Computed values

[PBEsol] VRe (space group R-3m): density of states within about 0.2 eV of the Fermi level = 0.876 states/eV per atom, mean Fermi velocity = 5.168 10⁵ m/s, energy relative to the Imma structure = 368.9 meV/atom